Calculated properties

According to r²SCAN on r²SCAN+rVV10 geometries, an O atom (in C9H17N2O3Zr; bonded to C and O, and to Zr of the surface) of the adsorbed product of the step O-Zr(C5H5)(NMe2)2* + O3 → O-Zr(C5H5)(NMe2)(NMeCH2-OOOH)* (earlier: ZrCp(NMe2)3 binds at O-H and loses NMe2 as HNMe2) on hydroxylated monoclinic ZrO2(-111), with 4.5 bridging OH per nm² (coverage 0.75 per nm²) (remark: the product may have lower forms; less sure, as electrons probably drifted into a level that the hole pulls down) has a Bader charge on core-ionised O, counting the hole's positive charge of -0.41 e and a Bader electron gain ΔN of the adsorbate in response to core ionization (overestimates the transferred charge) of 0.25.
According to r²SCAN on r²SCAN+rVV10 geometries, a C atom (bonded to 3 H and O; one of 3 alike) of intact adsorbed SiPh(OMe)3 on clean Mo(110) surface (coverage 0.65 per nm²) has a C Bader charge (ground state) of 0.39 e, a Bader charge on core-ionised C, counting the hole's positive charge of -0.67 e, a Bader electron gain ΔN of the adsorbate in response to core ionization (overestimates the transferred charge) of 0.55 and a full span of initial-state C 1s XPS shifts within the set of like atoms (highest − lowest) of 0.12 eV.
At the r²SCAN+rVV10 level, the etch step *Ga + *NH2 + HF(g) + H2O(g) → *Ga-F + H2O(g) + NH3(g) (HF turning NH2 into NH3, with H2O as the proton's relay) on GaN(10$\bar{1}$0) facet whose top Ga atoms each carry one NH$_{2}$ and whose top N atoms each carry one H (0.99 nm² cell) (remark: not checked against measurements; a better way to the gas may need less) shows a product desorption energy (total for both gas molecules) of 0.67 eV.
At the RPBE on r²SCAN geometries level, Sb interstitial migration in cobalt silicide (CoSi$_{2}$) (Fm$\bar{3}$m) (remark: not checked against measurements; a lower, disordered structure isn't counted) shows a 3D migration barrier of 2.10 eV and a solution energy at the highest saddle point, relative to bulk Sb of 5.66 eV.
According to LC-ωPBE-D3(BJ)/SMD//B3LYP-D4 with no outer waters, the aqueous conversion of [Ge(C4H4O6)(H2O)] (distorted trigonal pyramidal, singlet, ligand bound by 1 alcohol O and 1 carboxyl O, protonated at alcohol O and carboxyl O) to [Ge(C4H5O6)(OH)(H2O)] (seesaw, singlet, ligand bound by 1 alcohol OH and 1 carboxyl O, protonated at alcohol O, carboxyl O and coordinated alcohol O) (balanced by liquid water; ligand, in any protonation state: L-tartrate) (remark: not checked against measurements) has a ΔG⦵ at 25 °C of 30.8 kJ/mol.
At the PBE0-D3(BJ)//ωB97X-D3(BJ) level, the Ta(CH$_{3}$)$_{3}$Cl$_{2}$·CH$_{3}$C(O)OH adduct preceding gas-phase protolysis to Ta(CH$_{3}$C(O)O)(CH$_{3}$)$_{3}$Cl and HCl (singlet) (remark: not checked against measurements) shows a H − H(separated reactants) at 298 K of -38.4 kJ/mol.
According to r²SCAN, the N-C pair (NO–CO) in corundum (Al$_{2}$O$_{3}$) (charge +1, C1 symmetry, atom: the defect's C, with 1 N, 3 Al and 1 O as neighbours) (remark: the ground state's spin is unsure) has a largest principal self-force constant with all other atoms frozen of 40.9 eV/Å², a self-force constant along the middle principal axis with the rest of the lattice frozen of 18.7 eV/Å² and a minimum principal value of the onsite force-constant tensor Φ$_{ii}$ (all other atoms clamped) of 12.2 eV/Å².
At the r²SCAN level, C substituting for Si at the coincidence interface of tetragonal MoSi2(110) with N-terminated TiN(111) (substituting on the most open Si site, one solute atom per 0.71 nm², matched at 4:9 surface cells, rotated by 0.1°, TiN strained by 0.9% and 0.6%) (remark: not checked against measurements; an idealized interface, with no sites tried inside the TiN) shows an energy of the segregated solute minus that of the solute on a substitutional site in bulk MoSi$_{2}$ of -0.28 eV.
At the r²SCAN+rVV10 level, the reaction Al-O + HBr → Al-Br + H-O of one molecule with one Al-O bond in non-crystalline Al$_{3}$O$_{3}$N (at one 1.79 Å bond picked as typical, with the attacked Al bonded to 2 O and 2 N, and the leaving O to 3 Al at angles of 119° and 139° to the bond, in the product) (remark: a learned potential made the glass; other bonds change too; the molecule falls apart with no barrier) shows an Al(attacked)–O(leaving) distance of 3.67 Å, a distance between the attacked Al and the Br of the molecule of 2.33 Å, a distance d(Br–H) between the molecule's Br and the H being transferred of 2.40 Å and a d(O_leaving–H_transferred) of 0.99 Å.
According to r²SCAN+rVV10, the reaction Al-O + H2O → Al-OH + H-O of one molecule with one Al-O bond in non-crystalline LaAlO$_{3}$ (at one 1.78 Å bond picked as typical, with the attacked Al bonded to 4 O, and the leaving O to 2 Al and 1 La at angles of 114° and 122° to the bond) (remark: not checked against measurements; a learned potential made the glass; other bonds change too; the search is unsure in glasses with a metal) has an initial-state energy (molecule next to the bond) referenced to the free gas and the bare glass of -0.48 eV.
At the HSE level, chlorine substituting for oxygen in amorphous indium zinc oxide with In:Zn = 1:1 (at an O site originally bonded to In at 2.08 Å, In at 2.12 Å, In at 2.15 Å) (remark: a learned potential made the glass; not checked against measurements; one site in one model; one of its charges may have a lower form; may include the glass's own relaxation; includes a lasting rearrangement of the glass) shows an E$_{c}$ − ε(-1/+1) of -0.71 eV.
At the DD-RSH-CAM level, Rh on Zn's site in zinc-blende ZnSe (F-43m) shows a d$_{min}$(Rh–Se), q = +1 of 2.41 Å, a magnitude of the Rh displacement from its lattice site for defect charge +1 of 0.02 Å, a d$_{min}$(Rh–Se), q = 0 of 2.48 Å, a magnitude of the Rh displacement from its lattice site for defect charge 0 of 0.04 Å, a d$_{min}$(Rh–Se), q = -1 of 2.47 Å and a magnitude of the Rh displacement from its lattice site for defect charge -1 of 0.30 Å.